DFT results

amorphous HfO2 surface with an OH density of 6.7 nm⁻², reaction [I]* + HfCp(NMe2)3 → NMe2* + [I]Hf(C5H5)(NMe2)2 (HfCp(NMe2)3 = (cyclopentadienyl)tris(dimethylamido)hafnium) at a full inhibitor layer of iodoethane (bound by EtI → C2H5* + I*; 1.7 per nm²), less one molecule per cell,, in-plane cell area 1.19 nm², pressure of the gas 10 Pa | transition-state theory on HSE06-D3(BJ)//r²SCAN+rVV10 (remark: not checked against measurements; in the adsorbed product the ligand only bridges to the surface; one patch of a glass that a learned potential made; other bonds change too; with estimated vibrations) | log10 of the net turnover frequency in s⁻¹ at 150 °C, neglecting competing reactions: -10.1 | log10 of the net turnover frequency in s⁻¹ at 250 °C, neglecting competing reactions: -6.5 | log10 of the net turnover frequency in s⁻¹ at 350 °C, neglecting competing reactions: -5.9